Calculated properties

VRuPtAu (Pmmm), -1.5% biaxial strain in the (100) plane by DFT (r2SCAN) (remark: doubtful) -> cell volume per atom 14.7 Å^3/atom
WMoN (P4/nmm) by optB88-vdW -> calculated band gap 0.00 eV
intermetallic PdIn2 (I4/mcm, tetragonal) by DFT (PBEsol) (remark: without LO-TO splitting) -> top zone-centre optical mode 208 cm^-1
In3GaS3Se3 (R3, rhombohedral), -1% (0001) biaxial strain by DFT (r2SCAN) -> lowest zone-centre optic mode frequency (negative when imaginary) 51.76 cm^-1